First-principles data

r²SCAN+rVV10 run on RbAgUTe3 (Cmcm) finished: m_h* (∥ c) = 1.5 m0, hole eff. mass (a direction) = 12 m0, b-axis hole mass m_h,b = 34 m0
r2SCAN run on Ba3SnSb2O9 (P-3m1) finished: reflectance at 450 nm = 4 %, reflectance at 550 nm = 5 %, reflectance at 633 nm = 12 %, reflectance at 650 nm = 12 %
r2SCAN run on Pt6B (C2/c) finished: reflectance at 450 nm = 59 %, reflectance at 550 nm = 68 %, reflectance at 633 nm = 71 %, reflectance at 650 nm = 72 %
r²SCAN+rVV10 run on InZr2S4 (P2/m) (remark: metallic, and in good metals electrons carry most of the heat) finished: carrier thermal conductivity LσT at 300 K calculated with PBEsol = 8.6 W/mK, bulk/shear modulus ratio = 1.89, v_l = 4.03 km/s, shear wave velocity = 2.25 km/s, average speed of sound = 2.50 km/s, T_Debye = 254 K, amorphous limit of the lattice thermal conductivity = 0.55 W/mK
r2SCAN run on Ca2AlTaO6 (P21/c) finished: energy above the hull (EAH) = 0.0 meV per atom, cohesive energy E_c = 6.64 eV per atom, mass per unit volume = 5.76 g/cm3, DFT+SOC formation energy = -3.363 eV per atom
r2SCAN run on Sc2ZnSb (Amm2) finished: plasma frequency ω_p = 3.25 eV, rms electron group velocity at E_F = 3.60 ×10⁵ m/s, figure of merit ρ_0λ = 17.2 ×10⁻¹⁶ Ω m², minimum plasma energy ħω_p = 2.47 eV, max. plasma freq. = 4.11 eV, product of resistivity and electron mean free path along the most favourable axis = 10.7 ×10⁻¹⁶ Ω m²
r2SCAN run on Rh2SiAs (Pmc2_1) finished: average volume of rhodium atoms by Bader partitioning = 16.1 Å³, average volume of silicon atoms by Bader partitioning = 11.7 Å³, average volume of arsenic atoms by Bader partitioning = 15.0 Å³
HSE06 run on Rb2VOF5 (I4mm) finished: calculated lowest direct bandgap = 4.99 eV, calculated energy gap including spin-orbit interaction = 4.93 eV
r2SCAN run on Hf4GaC2Te (P-6m2) finished: hafnium 5d density of states at the Fermi energy per eV per hafnium atom = 0.27, gallium 4s density of states at the Fermi energy per eV per gallium atom = 0.019, gallium 4p density of states at the Fermi energy per eV per gallium atom = 0.13, carbon 2p density of states at the Fermi energy per eV per carbon atom = 0.032, tellurium 5s density of states at the Fermi energy per eV per tellurium atom = 0.004, tellurium 5p density of states at the Fermi energy per eV per tellurium atom = 0.14
r2SCAN run on TiVMoCo (F-43m) finished: absorptive part of the interband relative permittivity at 0.5 eV = 60, absorptive part of the interband relative permittivity at 0.75 eV = 69, absorptive part of the interband relative permittivity at 1 eV = 64, absorptive part of the interband relative permittivity at 1.25 eV = 49, absorptive part of the interband relative permittivity at 1.5 eV = 44, absorptive part of the interband relative permittivity at 2 eV = 49
r2SCAN run on MnRh4Zn3 (Pmmm) finished: elastic constant C11 = 259 GPa, elastic constant C12 = 160 GPa, elastic constant C13 = 155 GPa, elastic constant C22 = 321 GPa, elastic constant C23 = 98.2 GPa, elastic constant C33 = 316 GPa
r²SCAN+rVV10 run on AgSn4Te5 (I4/mmm) finished: D(E_F) = 0.42 per eV per atom
r²SCAN+rVV10 run on hexagonal K3Bi (P63/mmc) finished: shortest K–Bi bond length = 3.54 angstrom
r2SCAN run on YNi3Si2 (C2/m) finished: plasma frequency ω_p = 2.78 eV, rms electron group velocity at E_F = 3.03 ×10⁵ m/s, figure of merit ρ_0λ = 20.8 ×10⁻¹⁶ Ω m², minimum plasma energy ħω_p = 2.40 eV, max. plasma freq. = 3.15 eV, product of resistivity and electron mean free path along the most favourable axis = 15.8 ×10⁻¹⁶ Ω m²
r2SCAN run on Nd3Co13B2 (P6/mmm) finished: ρλ along the worst axis = 21.8 ×10⁻¹⁶ Ω m², degree of spin polarization of the current = 48 %
r2SCAN run on TaNb5 (Cmmm) finished: cell volume per atom = 18 A^3/atom
r2SCAN run on Ti2VNi (P4/mmm) finished: plasma frequency ω_p = 2.84 eV, rms electron group velocity at E_F = 2.26 ×10⁵ m/s, figure of merit ρ_0λ = 16.1 ×10⁻¹⁶ Ω m², minimum plasma energy ħω_p = 2.63 eV, max. plasma freq. = 2.95 eV, product of resistivity and electron mean free path along the most favourable axis = 14.8 ×10⁻¹⁶ Ω m²
HSE06 run on CaAg2SiTe4 (I222) finished: calculated E_gap = 0.0 eV
r²SCAN+rVV10 run on LaYTe6 (Amm2) finished: real part of the dielectric function at 633 nm = -2.6, imaginary relative permittivity (2nk) at 633 nm = 2.9
HSE06 run on LiErW2O8 (P2/c) (remark: 4f levels left out) finished: calculated E_gap = 5.1 eV
r²SCAN+rVV10 run on Sr2ScGaTe5 (Cmc2_1) finished: elastic constant C44 = 15.9 GPa, elastic constant C55 = 31.4 GPa, elastic constant C66 = 21.2 GPa
r2SCAN run on CuMnRhSe4 (Imma) finished: volume magnetization μ_0M = 0.26 T, P(E_F) = 74 %
r2SCAN run on Ba2NiP3 (P2_1/c) finished: main component V_zz of the EFG tensor at Ni = 3.88 ×10²¹ V/m², η of the EFG at Ni = 0.67, magnitude of the Ni quadrupole coupling constant = 15.2 MHz, highest pure quadrupole resonance frequency of nickel = 8.16 MHz
r²SCAN+rVV10 run on MgAtBr (C2/m) finished: density of states effective mass of holes = 2.9 m0, effective density of states for holes at T = 300 K = 1.2e+20 per cm³, energy spacing of the two uppermost valence bands = 0.33 eV